Y2Ru2Ga [Immm, orthorhombic] by DFT (r2SCAN) -> V/N 20.0 Å3/atom
BaSr4Ca3 [P4/nmm] by DFT (r2SCAN) -> V/N 52.2 Å3/atom
Mg3Ni2Ag [P4/mmm, tetragonal] by DFT (r2SCAN) -> V/N 15.2 Å3/atom
Ba4In2Se2S5 [P4/mbm, tetragonal] by r²SCAN+rVV10 -> V/N 28.5 Å3/atom